DFT results

| Compound | Symmetry | Theory | Remark | ΔH_mix relative to MnB (Pnma) and FeB (Pnma) [meV atom⁻¹] |
|---|---|---|---|---|
| Fe7MnB8 | Cm | r2SCAN | doubtful: it includes the strain energy of another functional's geometry | -3.380 |